First-principles data

crystal; space group; method; mean density of states in a window of roughly ±0.4 eV centred on EF [states/eV per atom]; spin polarization near the Fermi level [%]; largest atomic spin magnetic moment [Bohr magnetons]
S2 Se4 Te2 Ti1 V3; P3m1, No. 156; rev-vdW-DF2; 0.677; -13.67; 0.869